Simulation summary

[r²SCAN] BaTiO2S (P4/mmm): volume = 16.2 Å3/atom
[SevenNet-l3i5 (machine-learned potential)] Ca4 O1 P1 Sb1 (I4mm, No. 107), (001) biaxial strain, ε = +0.8%: strain energy per atom = 1.179 meV/atom, average in-plane stress (tensile positive) = 0.959 GPa
[MACE-MPA-0+D3(BJ) (machine-learned potential)] Hf2 S1 Se5 Zr1 (P3m1, No. 156), (0001) biaxial strain, ε = -0.8%: lowest zone-centre optic mode frequency (negative when imaginary) = 18.23 cm-1
[SevenNet-0 (machine-learned potential)] Ge5 Si4 Sn1 (I-4m2, No. 119): volume = 23.2 Å3/atom